Simulation summary

We ran DFT (LDA) on MoNi3Cu4 [P-4m2] and found that its elastic constant C33 is 264.1 GPa, its elastic constant C44 is 102.8 GPa, its largest local magnetic moment (spin contribution) is 0.000 Bohr magnetons, its νH is 0.377, its aggregate compressional wave velocity VP is 5.569 km s⁻¹ and its transverse wave speed cT in a polycrystalline solid is 2.475 km s⁻¹.

We ran DFT-HSE06 on orthorhombic CuInSbTe4 [Imma, No. 74] and found that its E_form is -0.17 eV per atom.

We ran DFT-r2SCAN on BaLuCuS2Te [Cmcm] and found that its calculated E_gap is 0.85 eV.

We ran DFT-PBEsol on trigonal Ti3PdPt2Si3 [P3m1, No. 156] and found that its E_form is -0.44 eV per atom.

We ran DFT (LDA) on orthorhombic PtAgCuAl [Pmmm, No. 47] (+0.75% [010]/[100] shear strain) and found that its calculated E_gap is 0.00 eV.

We ran MACE-MPA-0 (machine-learned potential) on rhombohedral ordered Sn0.1Ge0.3Si0.6 [R3m, No. 160] and found that its frequency of the lowest Γ-point optical mode (negative values denote imaginary frequencies) is 49.72 cm^-1.

We ran DFT-HSE06 on hexagonal LaAgGa [P63/mmc, No. 194] and found that its frequency of the lowest Γ-point optical mode (negative values denote imaginary frequencies) is 51.69 cm^-1.

When hexagonal RbY2TlSe4 [P-6m2, No. 187] (+1% (11-20) biaxial strain) is calculated with r2SCANh, the calculated minimum vertical band gap is 3.584 eV.

When rutile RuO2 (+2.25% [100]/[001] shear strain) is calculated with MACE-MPA-0 (machine-learned potential), the strain energy Es is 1.432 meV per atom and the shearing stress is 1.868 GPa.

When monoclinic Sr2YScAg4Zn4 [C2/m, No. 12] is calculated with vdW-DF3-opt1, the D(E) averaged from about 0.4 eV below to about 0.4 eV above EF is 0.747 states/eV per atom.

When triclinic Zr8OsRu [P-1, No. 2] (+0.8% uniaxial strain parallel to [001]) is calculated with DFT-r2SCAN, the D(E) averaged from about 0.2 eV below to about 0.2 eV above EF is 1.058 states/eV per atom, the strain energy Es is 0.804 meV per atom and the uniaxial stress (+ tensile, − compressive) is 1.307 GPa.

When La2Pt2Pd4B [I4/mmm] is calculated with DFT-r2SCAN, the E_form is -0.87 eV per atom.

We ran rev-vdW-DF2 on orthorhombic SnO [Pca21, No. 29] (+1.5% uniaxial strain parallel to [100]) and found that its electron effective mass m* is 0.54 m₀.

When monoclinic InAlPSb [P21/m, No. 11] (-2% (001) biaxial strain) is calculated with DFT-r2SCAN, the V/N is 22.4 Å³/atom.

We ran DFT-r2SCAN on trigonal Mg3Nb6O11 [P-3m1, No. 164] ((0001) biaxial strain, ε∥ = -2.25%, ε⊥ = 0) and found that its strain energy Es is 19.57 meV per atom and its average in-plane normal stress (+ tensile, − compressive) is -11.87 GPa.

When tetragonal HfFe4Al8 [I4/mmm, No. 139] (pressurized to 5 GPa) is calculated with DFT-r2SCAN, the elastic constant C13 is 61.29 GPa, the elastic constant C33 is 354.9 GPa, the elastic constant C44 is 83.36 GPa, the largest local magnetic moment (spin contribution) is 1.748 Bohr magnetons, the νH is 0.223 and the aggregate compressional wave velocity VP is 7.150 km s⁻¹.

We ran DFT-PBEsol on TiNb4 [C2/m] and found that its V/N is 17.3 Å³/atom.

When SrAgAuSiTe3Se [P1] is calculated with DFT-PBEsol, the V/N is 28.5 Å³/atom.

When trigonal PbMoF6 [P312, No. 149] (+3% uniaxial strain parallel to [0001]) is calculated with DFT-r2SCAN, the V/N is 16.9 Å³/atom.

When orthorhombic Lu2Sc6SbAs7 [Imm2, No. 44] is calculated with SevenNet-l3i5 (machine-learned potential), the polycrystalline shear modulus in the Voigt-Reuss-Hill approximation is 38.11 GPa, the E_VRH is 98.09 GPa, the νH is 0.287, the aggregate compressional wave velocity VP is 4.620 km s⁻¹, the transverse wave speed cT in a polycrystalline solid is 2.526 km s⁻¹ and the Debye temperature from elastic wave velocities is 299.3 K.

We ran DFT-PBEsol on rhombohedral La2PbHfO6 [R3, No. 146] and found that its electron effective mass m* is 2.00 m₀.

We ran DFT-PBEsol on monoclinic Ti4Si2SnPb [P2/m, No. 10] and found that its incompressibility is 100 GPa.

When triclinic BaSrCaPbSe4 [P1, No. 1] is calculated with DFT-PBEsol (remark: doubtful: it relaxed to a cell whose proportions differ from the given one's by over 8%), the calculated E_gap is 1.88 eV.

When tetragonal MgAl2GeN4 [I-42m, No. 121] is calculated with DFT-PBEsol, the frequency of the lowest Γ-point optical mode (negative values denote imaginary frequencies) is 279.1 cm^-1, the orientationally averaged electronic relative permittivity εr,∞ is 4.864, the isotropically averaged refractive index n(λ → ∞) is 2.205 and the ne − no is 0.051.